At the PBEsol level, full-Heusler Co$_2$FeAl shows a V/N of 11 Å³ per atom.
According to RPBE, KMgSb (#129) has an E$_f$ of -0.6 eV/atom.